r²SCAN run on ordered Mo0.25W0.75O3 in P4 (remark: doubtful: the cell and its end members may not have kept one structure) finished: ΔE_mix vs. P4/ncc WO3 and P4/ncc MoO3 = 2.991 meV atom⁻¹